Computed values

Gd(NO3)(OH)2 (space group P21)
functional: rVV10
lattice parameter a: 6.344 Å
b: 3.754 Å
lattice constant c: 7.719 Å
unit cell parameter beta: 96.99 °